Computed values

When the antiphase boundary on (110) in InAs (space group No. 216) (after sliding sideways from the ideal structure, with 2×10²⁰ free holes per cm³) is calculated with LDA on r2SCAN geometries (remark: not checked against measurements), the planar fault energy is 351 mJ/m².
When the process e⁻ + AgCl(NH$_{3}$) → Ag(NH$_{3}$)⁻ + Cl (DEA, gas phase, product anion as loosely associated fragments) is calculated with r2SCAN-D4//ωB97X-D3(BJ) (remark: not checked against measurements), the thermodynamic threshold energy at 0 K is 3.09 eV.